DFT results

When a neutral O vacancy (site 1 of 3) in WTi3O8 in C2/m (36-atom cell, from the pure elements) is calculated with r2SCAN meta-GGA, the formation energy is 5.6 eV.
We ran r2SCAN meta-GGA on a neutral Si vacancy (site 5 of 5) in Si4C in Imm2 (30-atom cell, C-rich) and found that its formation energy is 2.8 eV.
When a neutral Pd vacancy (site 2 of 3) in Ba2SrPd4Sn3 in P-4m2 (30-atom cell, from the pure elements) is calculated with r2SCAN meta-GGA, the formation energy is 1.3 eV.
When a neutral Sc vacancy (site 3 of 3) in Sc5PtNi4 in P4/mmm (40-atom cell, from the pure elements) is calculated with rev-vdW-DF2 (remark: doubtful: it includes the strain energy of another functional's geometry), the formation energy is 3.0 eV.
When a neutral Cu vacancy (V_Cu) (site 2 of 3) in orthorhombic InCu3Ga4O8 in Pmm2 (32-atom simulation cell, with respect to the elemental phases) is calculated with r2SCAN meta-GGA, the formation energy is 0.5 eV.
When neutral antisite La on the Y sublattice (La_Y) in monoclinic LaY2Cu2Al7 in C2/m (36-atom simulation cell, with respect to the elemental phases) is calculated with HSE06 hybrid DFT (remark: doubtful: it includes the strain energy of another functional's geometry), the formation energy is 0.4 eV.
When a neutral Sc vacancy (V_Sc) (8-fold site) in tetragonal Sc3HfCu2 in P4/mmm (24-atom simulation cell, with respect to the elemental phases) is calculated with r2SCAN meta-GGA (remark: doubtful), the formation energy is 2.6 eV.
We ran HSE06 hybrid DFT on neutral antisite S on the Ir sublattice (S_Ir) in orthorhombic CuIrGeS4 in Imma (28-atom simulation cell, with respect to the elemental phases) (remark: doubtful: it includes the strain energy of another functional's geometry) and found that its formation energy is 5.3 eV.
We ran r²SCAN+SOC on a neutral Te vacancy (site 2 of 2) in Hf3PtS4Te4 in P2/m (24-atom cell, from the pure elements) (remark: doubtful: it includes the strain energy of another functional's geometry) and found that its formation energy is 2.6 eV.
We ran r2SCAN meta-GGA on neutral antisite Ni on the Ge sublattice (Ni_Ge) in tetragonal CaNiRuGe2 in I-4m2 (25-atom simulation cell, with respect to the elemental phases) and found that its formation energy is 1.8 eV.
When a neutral native Si interstitial (Si_i) in tetragonal Si5C3 in I-42m (carbon-rich, 32 atoms/cell) is calculated with r2SCAN meta-GGA, the formation energy is 5.5 eV.
When a neutral In vacancy (V_In) (site 1 of 2) in tetragonal YSc2In3N6 in P4/mmm (48-atom simulation cell, with respect to the elemental phases) is calculated with DFT (PBEsol), the formation energy is 4.6 eV.
We ran r2SCAN meta-GGA on a neutral N vacancy (V_N) (site 1 of 8) in monoclinic InGaAl2N4 in Pm (32-atom simulation cell, with respect to the elemental phases) and found that its formation energy is 4.9 eV.
We ran MACE-MPA-0 (machine-learned potential) on neutral H in an interstitial position (H_i) in tetragonal Mg4RhCu3 in P4/mmm (32-atom simulation cell, with respect to the elemental phases) and found that its formation energy is -0.2 eV.
We ran DFT (PBEsol) on a neutral N vacancy in NbMoN2 in P-6m2 (36-atom cell, from the pure elements) and found that its formation energy is 2.1 eV.
When a neutral vanadium vacancy (Vac_V) (14-fold site) in rhombohedral V8W5 in R-3m (vanadium-rich, 52 atoms/cell) is calculated with PET-OMat-S (machine-learned potential), the formation energy is 2.4 eV.